DFT results

SnSi5Ge6 [Pm], uniaxial [100] strain of +0.8% by LDA (remark: doubtful: the gap is so narrow that the bands may be inverted) => mean electron effective mass 0.35 electron masses